Compound  System  Method  Remark  Thermochemical threshold at 0 K [eV]
the gas-phase dissociative electron attachment e⁻ + MoCpMe2 → MoCpMe⁻ + CH3  -  ωB97M-V//ωB97X-D3(BJ)  not checked against measurements; a ground state's spin is unsure  1.84
gas-phase dissociative electron attachment e⁻ + P(tBu) → P⁻ + tBu  -  B2GP-PLYP-D3(BJ)//ωB97X-D3(BJ)  not checked against measurements  1.71
gas-phase dissociative electron attachment e⁻ + Sb(SiMe3) → Sb + SiMe3⁻  -  r2SCAN-D4//ωB97X-D3(BJ)  not checked against measurements  1.57
gas-phase dissociative electron attachment e⁻ + GeMe2(tBu) → GeMe(tBu) + CH3⁻  -  B2GP-PLYP-D3(BJ)//ωB97X-D3(BJ)  not checked against measurements  2.17
gas-phase dissociative ionization e⁻ + GeF(dmamp) → Ge(dmamp) + F⁺ + 2 e⁻  dmamp: 1-dimethylamino-2-methyl-2-propoxo  r2SCAN-D4//ωB97X-D3(BJ)  not checked against measurements  23.22
the gas-phase dissociative electron attachment e⁻ + ZrCpMe3 → ZrCpMe2 + CH3⁻  -  PBE0-D3(BJ)//ωB97X-D3(BJ)  not checked against measurements  3.06
the gas-phase ion-pair formation e⁻ + (CF3)2CHOH → CF3CH(O)CF3⁺ (rearranged) + H⁻ + e⁻  parent molecule: hexafluoroisopropanol  ωB97M-V//ωB97X-D3(BJ)  not checked against measurements  11.96
the gas-phase ion-pair formation e⁻ + AsFCl → AsCl⁺ + F⁻ + e⁻  -  ωB97M-V//ωB97X-D3(BJ)  not checked against measurements  9.92
gas-phase dissociative electron attachment e⁻ + BCl3(NMe3) → BCl2(NMe3) + Cl⁻  -  PBE0-D3(BJ)//ωB97X-D3(BJ)  not checked against measurements  1.32
the gas-phase dissociative electron attachment e⁻ + SiH3(tBu) → SiH2(tBu)⁻ + H  -  CCSD(T)//ωB97X-D3(BJ)  not checked against measurements  2.58
gas-phase ion-pair formation e⁻ + Te(OH)(OMe) → Te(OH)⁻ + OCH3⁺ (rearranged) + e⁻  -  B2GP-PLYP-D3(BJ)//ωB97X-D3(BJ)  not checked against measurements  7.79
gas-phase ion-pair formation e⁻ + AlMe(NMe3) → Al(NMe3)⁺ + CH3⁻ + e⁻  -  r2SCAN-D4//ωB97X-D3(BJ)  not checked against measurements  7.64
the gas-phase dissociative electron attachment e⁻ + O2 → O⁻ + O  parent molecule: oxygen  B2GP-PLYP-D3(BJ)//ωB97X-D3(BJ)  not checked against measurements  3.67
gas-phase DEA reaction InF3(CO) + e⁻ → InF2(CO) + F⁻  -  B2GP-PLYP-D3(BJ)//ωB97X-D3(BJ)  not checked against measurements  1.22
the gas-phase ion-pair formation e⁻ + HfCl3(NHtBu) → HfCl3⁻ + NHtBu⁺ (rearranged) + e⁻  -  r2SCAN-D4//ωB97X-D3(BJ)  not checked against measurements  8.29
gas-phase dissociative ionization e⁻ + TaCl4(dmae) → TaCl4⁺ + dmae + 2 e⁻  dmae: 2-dimethylaminoethoxo  B2GP-PLYP-D3(BJ)//ωB97X-D3(BJ)  not checked against measurements  12.34